Computed values

compound & case & theory & remark & outward kinetic energy left to the SO2 once it has escaped (estimated after a recoil of 2.449 eV) [eV] \\
\hline
monolayer of MoS2, then modified (S replaced by 2 O: 2.9 per nm²) & recoil ejection of SO from the surface, SO launched as a whole along the outward normal, its S having 2 bonds to surface O and lying 0.87 Å below the outermost atom, 1.40 nm² surface cell, T = 0 K & r2SCAN molecular dynamics & not checked against measurements; may be off, as the trajectory didn't conserve energy well & 0.06 \\